Calculated properties

* beta-N4Si3 (P63/m), platinum in an interstitial position, charge -1, spin 1/2, about C3h symmetry, nucleus: N with 3 Si at 1.73 to 1.74 Å, 5.99 Å from the atom with the most spin, mean of 6 alike: r2SCAN on HSE06 geometries (remark: this charge is never the stable one) quadrupole coupling eQVzz/h of ¹⁴N -2.33 MHz, net spin on the atom (in its Voronoi cell) 0.002 electrons
* Si2N2O (Cmc21), N on O's site next to interstitial H, charge +1, spin 1/2, about Cs symmetry, nucleus: N with 3 Si at 1.70 to 1.74 Å, 2.74 Å from the atom with the most spin, mean of 2 alike: r2SCAN on HSE06 geometries quadrupole coupling eQVzz/h of ¹⁴N -1.64 MHz, net spin on the atom (in its Voronoi cell) 0.057 electrons
* hexagonal GaN, nitrogen vacancy, charge +2, spin 1/2, about C3v symmetry, nucleus: N with 4 Ga at 1.89 to 1.98 Å, 1.89 Å from the atom with the most spin, mean of 6 alike: r2SCAN on HSE06 geometries (remark: this charge is never the stable one) quadrupole coupling eQVzz/h of ¹⁴N 0.62 MHz, net spin on the atom (in its Voronoi cell) 0.026 electrons
* wurtzite AlN (P63mc), nitrogen self-interstitial, charge -2, spin 1/2, about Cs symmetry, nucleus: N with 4 Al at 1.88 to 1.91 Å, 5.12 Å from the atom with the most spin: r2SCAN on HSE06 geometries (remark: this charge is never the stable one) quadrupole coupling eQVzz/h of ¹⁴N -0.25 MHz, net spin on the atom (in its Voronoi cell) 0.019 electrons
* BN (F-43m), boron self-interstitial, charge 0, spin 1/2, about C2v symmetry, nucleus: N with 4 B at 1.52 to 1.58 Å, 2.23 Å from the atom with the most spin, mean of 4 alike: r2SCAN on HSE06 geometries quadrupole coupling eQVzz/h of ¹⁴N -0.81 MHz, net spin on the atom (in its Voronoi cell) 0.019 electrons